## wurtzite AlN (space group P63mc), Ru on Al's site, charge 0, spin 1/2, about C1 symmetry, nucleus: Al with 4 N at 1.88 to 1.91 Å, 3.21 Å from the atom with the most spin
DD-PBE0 on HSE06 geometries results
remark: the isotropic part lacks core polarization
²⁷Al Fermi contact coupling A_iso: 10.3 MHz
b(²⁷Al) = (A∥ − A_iso)/2: 0.76 MHz